First-principles data

Rb2TlCo2F7 (space group #44) / r²SCAN+U shifted to the HSE06 gap / static refractive index n(0): 1.61 / electronic part of the relative permittivity (ε_el): 2.60 / n(589 nm): 1.63 / long-wavelength refractive-index anisotropy: 0.003 / birefringence at 589 nm: 0.004 / Abbe number (ν_d): 52
V4SiTe4S4 (space group F-43m) / r²SCAN shifted to the HSE06 gap / static refractive index n(0): 3.54 / electronic part of the relative permittivity (ε_el): 12.5 / n(589 nm): 3.88 / photon energy hν at the 1 per micron onset of direct absorption: 0.97 eV / theoretical absorption onset relative to the band gap: 0.08 eV / photon energy hν at the 10 per micron onset of direct absorption: 1.11 eV
C16H36I8N4O4Pb3 (space group #2) / r²SCAN+rVV10 shifted to the HSE06 gap / static refractive index n(0): 1.95 / electronic part of the relative permittivity (ε_el): 3.81 / n(589 nm): 2.04 / long-wavelength refractive-index anisotropy: 0.137 / birefringence at 589 nm: 0.168 / Abbe number (ν_d): 15
C8H24N4O20P4 (space group #2) / r²SCAN+rVV10 shifted to the HSE06 gap / static refractive index n(0): 1.55 / electronic part of the relative permittivity (ε_el): 2.41 / n(589 nm): 1.56 / long-wavelength refractive-index anisotropy: 0.034 / birefringence at 589 nm: 0.035 / Abbe number (ν_d): 76
Fe2B2O5 (space group #2) / r²SCAN+U shifted to the HSE06 gap / static refractive index n(0): 1.78 / electronic part of the relative permittivity (ε_el): 3.18 / n(589 nm): 1.81 / long-wavelength refractive-index anisotropy: 0.093 / birefringence at 589 nm: 0.097 / Abbe number (ν_d): 43
RbMnHP3O10 (space group #5) / r²SCAN+U shifted to the HSE06 gap / static refractive index n(0): 1.60 / electronic part of the relative permittivity (ε_el): 2.55 / n(589 nm): 1.62 / long-wavelength refractive-index anisotropy: 0.097 / birefringence at 589 nm: 0.120 / Abbe number (ν_d): 26
Cs4Y3UTe8 (space group #166) / r²SCAN+rVV10 shifted to the HSE06 gap / static refractive index n(0): 2.42 / electronic part of the relative permittivity (ε_el): 5.84 / n(589 nm): 2.41 / long-wavelength refractive-index anisotropy: 0.146 / birefringence at 589 nm: 0.019 / photon energy hν at the 1 per micron onset of direct absorption: 1.30 eV
Na5Sm4Si4O16F (space group #82) / r²SCAN shifted to the HSE06 gap / static refractive index n(0): 1.70 / electronic part of the relative permittivity (ε_el): 2.91 / n(589 nm): 1.72 / long-wavelength refractive-index anisotropy: 0.009 / birefringence at 589 nm: 0.009 / Abbe number (ν_d): 59